Calculated properties

We ran PBE0-D3(BJ)/SMD//B3LYP-D4 on the attack of two HF molecules in water that cleaves the Si–N bond of Si(CH3)3-NHSiH3 (a molecular model of SiCN) (3 further explicit waters, etchant at 1 mol/L, its parts already together, associative path) (remark: this method missed its lab check; in ωB97M-V/SMD it lies below a neighboring minimum, so is no barrier from that side) and found that its relative free energy of TS2 at 25 °C (Si-N cleavage, separated reactants taken as zero) is 24.7 kJ mol⁻¹.
We ran r2SCAN+rVV10 on a bilayer of GaSe-type GaInSe2 (Se-Ga-In-Se from the bottom) in AbbA BaaB stacking (sites lettered from the bottom, anions in capitals) (remark: not checked against measurements) and found that its dipole potential step (upper vacuum relative to lower vacuum) is -492.1 mV and its sheet density of electrons donated by the lower layer to the upper layer is -0.51 ×10¹² cm⁻².
We ran rev-vdW-DF2 on a 6-atom Pd cluster on α-cristobalite SiO2(101) with 4.9 F per nm² (lowest form found, unreacted with the surface) (remark: the same calculation in r2SCAN+rVV10 missed its lab check; an atom lies within the surface) and found that its cluster binding energy per atom vs. separated adatoms on the surface (positive = bound) is 1.48 eV and its detachment energy of one atom to an isolated adatom is 2.13 eV.
We ran r2SCAN+rVV10 on the reaction Si-N + CH3OH → Si-OCH3 + H-N of one molecule with one Si-N bond in Si2N2O (amorphous) (at one 1.69 Å bond picked as typical, with the attacked Si bonded to 1 O and 3 N, and the leaving N to 3 Si at angles of 90° and 156° to the bond) (remark: barely checked against measurements; a learned potential made the glass; probably about 0.2 eV too low, to judge by coupled cluster on molecules; the attacked bond doesn't fully break) and found that its transition state energy ETS (referenced to the free gas and pristine glass) is 3.19 eV.